DFT results

We ran r2SCAN on AlZnLa3S7 [P6_3] and found that its E_form is -2.02 eV per atom.
In experiments on Ca(N3)2 (Fddd), the formation enthalpy is 3.5 kcal/mol, or 0.0217 eV/atom (298 K). When calcium diazide [Fddd] is calculated with r2SCAN, the E_form is -0.20 eV per atom.
When MnZrGe2 [Pbam] is calculated with r2SCAN, the E_form is -0.55 eV per atom.
When Pd2CoTe2 [Ibam] is calculated with r²SCAN+rVV10, the E_form is -0.25 eV per atom.